DFT results

| compound | symmetry | case | method | remark | result |
|---|---|---|---|---|---|
| MgScCuZn | F-43m | - | PBEsol | without LO-TO splitting | ω_max(Γ) 267 cm⁻¹ |
| AuNi2Zn | P4/mmm, no. 123 | neutral Au-on-Zn antisite defect (Au_Zn), 32-atom supercell, elemental reference states | SevenNet-0 (machine-learned potential) | - | E_form 0.77 eV |
| HfMoN2 | P-6m2, no. 187 | - | SCAN | - | average DOS within approximately ±0.4 eV of the Fermi level 0.419 states/eV per atom |
| CO5Sc5 | C2/m, no. 12 | (100) facet, 9.4 Å thin film | r²SCAN | - | mean nearest-neighbor separation 2.087 Å; film thickness measured between the outermost atomic centers 7.960 Å; smallest interatomic separation 2.042 Å |
| AgCr2S4 | I41/amd, no. 141 | Hg substituting for Ag (Hg_Ag), sublattice concentration 1/4 | PBEsol+DMFT | - | long-time d-shell moment in the paramagnet (maximum over sites) 2.971 μB; maximum short-time (τ = 0) d-shell moment 3.228 μB |
| Ge2Zn2Zr | Cmcm, no. 63 | (001) facet, 5.7 Å thin film | r²SCAN | doubtful | average DOS within approximately ±0.2 eV of the Fermi level 0.513 states/eV per atom |
| TaNb2W3 | P4/mmm | (101) surface, 12.2 Å film | r2SCAN+SOC | - | average DOS within approximately ±0.2 eV of the Fermi level 0.811 states/eV per atom |
| La8Te3S9 | C2 | - | r²SCAN | - | average volume per atom 33.6 Å3/atom |